DFT results

crystal & space group & functional & remark & bulk elastic modulus [GPa] \\
\hline
Zn5Ge & C2/m & PET-OMat-S (machine-learned potential) & - & 62 \\
Mo3Pb & Pm-3n, #223 & r2SCAN meta-GGA & - & 219 \\
Mg3ZnSe4 & R-3m & DFT (PBEsol) & - & 69 \\
YLaSi2 & Pmc21, #26 & MACE-MPA-0 (machine-learned potential) & - & 71 \\
Hf6CO2 & P-31m, #162 & DFT (PBEsol) & - & 182 \\
TiMo3S6Te2 & P3m1 & r2SCAN+D3(BJ) & - & 53 \\
ordered Cd0.5Hg0.25Zn0.25Se & Cm, #8 & PET-OMat-S (machine-learned potential) & - & 46 \\
ordered InP0.5As0.25Sb0.25 & R3m, #160 & PET-OMat-S (machine-learned potential) & - & 47 \\
ordered SrSe0.75Te0.25 & I4/mmm, #139 & PET-MAD-S 1.6 (machine-learned potential) & - & 42 \\
SrAu2Ga & R-3m & HSE06 hybrid DFT & - & 57 \\
ordered Ba0.5Sr0.5Te & R3m, #160 & PET-MAD-S 1.6 (machine-learned potential) & - & 32 \\
AuSnBi & F-43m, #216 & HSE06 hybrid DFT & - & 70 \\
CaPtAu2 & P4/mmm, #123 & HSE06 hybrid DFT & - & 112 \\
NaLi2N & I-4m2, #119 & MACE-MPA-0 (machine-learned potential) & - & 28 \\
W3SiGe5 & C2, #5 & DFT (PBEsol) & - & 195 \\
Sr2LaFeO6 & Fm-3m, #225 & MACE-MPA-0 (machine-learned potential) & not the ground state & 113 \\
HgInSbSe & R3m, #160 & r2SCAN meta-GGA & - & 43 \\
Pd2AuCu & P4/mmm, #123 & MACE-MPA-0 (machine-learned potential) & - & 143 \\
CdPd2Cu & Fm-3m, #225 & DFT (PBEsol) & - & 157 \\
NaBTiO4 & I-4 & DFT (PBEsol) & - & 61 \\
ordered K1.5Na0.5N2Br & Cm, #8 & PET-MAD-S 1.6 (machine-learned potential) & - & 17 \\
Pt4Cd & R-3m, #166 & DFT (PBEsol) & - & 236 \\
Sc2ZnAl3 & P63/mmc, #194 & PET-OMAD-S (machine-learned potential) & - & 82 \\
CaSr5As4 & P-3m1 & PET-MAD-S 1.6 (machine-learned potential) & - & 33 \\